Cd4MgZnSe5Te (space group Cm, #8), -1% biaxial strain in the (001) plane
functional: PBEsol
volume per atom: 28 Å³/atom

Zr2VRe (space group R-3m, #166)
functional: r2SCAN
density of states within about 0.4 eV of the Fermi energy: 0.605 states/eV per atom
G_Hill: 68.56 GPa
VRH Young's modulus: 179.2 GPa
second-order elastic constant C11: 243.3 GPa
second-order elastic constant C12: 111.0 GPa
second-order elastic constant C13: 111.0 GPa

InAlPSb (space group P-4m2, #115)
functional: r2SCAN
average electron effective mass: 0.10 mₑ

AlB2N3 (space group P-4m2, #115), +1.5% biaxial strain in the (001) plane
functional: PBEsol
volume per atom: 7 Å³/atom

AlNbO4 (space group I-4m2, #119)
functional: SCAN+rVV10
remark: doubtful
average electron effective mass: 0.57 mₑ

CdHe2TiF6 (space group Fm-3m, #225)
functional: PBEsol
remark: without LO-TO splitting
ω_max(Γ): 653 cm^-1

CsBeBr2Cl (space group Cmc21)
functional: r2SCAN
maximum phonon frequency at Γ (simulation cell): 551.4 cm^-1
energy of mixing ΔE_mix (reference states: CsBeCl3 and CsBeBr3, both in space group Cmc21): 0.674 meV per atom

orthorhombic tridymite (SiO2) (space group C222_1, #20), -1% uniaxial strain along [001]
functional: r2SCAN
lowest ω_opt(Γ) (< 0 if imaginary): 52.86 cm^-1

Cu2CdTiS4 (space group I-42m)
functional: r2SCAN+rVV10
volume per atom: 20 Å³/atom

Cu2MnSbS4 (space group I-42m, #121)
functional: HSE06
formation energy from the elements: -0.5 eV/atom

Zn4SeS2Te (space group Pmm2, #25)
functional: r2SCAN+rVV10
remark: doubtful
mh* (harmonic average over directions): 0.403 mₑ

SnGe (space group P6_3mc, #186), +0.5% uniaxial strain along [0001]
functional: r2SCAN
volume per atom: 29 Å³/atom

Na4BaP2 (space group R-3m, #166)
functional: B3PW91
calculated energy gap: 1.9 eV

Y2Pt3Cu (space group R-3m, #166)
functional: PBEsol
second-order elastic constant C33: 284.2 GPa
second-order elastic constant C44: 54.40 GPa
direction-averaged ωp: 3.952 eV
in-plane Drude plasma frequency: 3.492 eV
Drude plasma frequency for light polarized along c: 4.739 eV
orientation-averaged ρλ product: 14.20 10⁻¹⁶ Ω m²

Li2MgHgAs2 (space group P-4m2, #115)
functional: r2SCAN
volume per atom: 20 Å³/atom

SrCuGaN (space group P4/nmm)
functional: PET-MAD-S 1.6 (machine-learned potential)
G_Hill: 33.80 GPa
VRH Young's modulus: 89.10 GPa
second-order elastic constant C11: 121.1 GPa
second-order elastic constant C12: 49.47 GPa
second-order elastic constant C13: 66.02 GPa
second-order elastic constant C33: 135.1 GPa